First-principles data

PBEsol+DMFT gives pyrite-type FeTe₂ a long-time d-shell moment in the paramagnet (maximum over sites) of 0.273 μ_B, a largest equal-time local magnetic moment of any d shell of 1.637 μ_B and a quasi-particle mass in units of the bare band mass of 1.510.

PBEsol+DMFT gives Y₂MnSnO₆ (R3) a long-time d-shell moment in the paramagnet (maximum over sites) of 4.827 μ_B and a largest equal-time local magnetic moment of any d shell of 4.844 μ_B.

PBEsol+DMFT predicts that a V_La (q = 0) center in LaNiSiN (P4/nmm) (32-atom simulation cell) has a long-time d-shell moment in the paramagnet (maximum over sites) of 0.079 μ_B and a largest equal-time local magnetic moment of any d shell of 0.992 μ_B.

PBEsol+DMFT predicts that Ag substituting for Ni in CrPt2Ni (I-4m2) (1 in 8) has a long-time d-shell moment in the paramagnet (maximum over sites) of 2.921 μ_B and a largest equal-time local magnetic moment of any d shell of 3.344 μ_B.

PBEsol+DMFT gives Mo₃WSeS₇ (Cm) a long-time d-shell moment in the paramagnet (maximum over sites) of 0.000 μ_B and a largest equal-time local magnetic moment of any d shell of 1.733 μ_B.

PBEsol+DMFT gives the (11-20) surface of VMo2CrN4 (P-6m2) (4.1 Å film) a long-time d-shell moment in the paramagnet (maximum over sites) of 0.723 μ_B, a largest equal-time local magnetic moment of any d shell of 2.059 μ_B and a quasi-particle mass in units of the bare band mass of 1.424.

PBEsol+DMFT predicts that an O_N center (site 6 of 6) in Ti₆HfCN₆ (R3m) (16.7% O doping) has a long-time d-shell moment in the paramagnet (maximum over sites) of 0.227 μ_B and a largest equal-time local magnetic moment of any d shell of 1.483 μ_B.

PBEsol+DMFT predicts that a neutral Si-on-Sb antisite in VSiSb (P4/nmm) (24-atom cell) has a long-time d-shell moment in the paramagnet (maximum over sites) of 0.181 μ_B and a largest equal-time local magnetic moment of any d shell of 1.860 μ_B.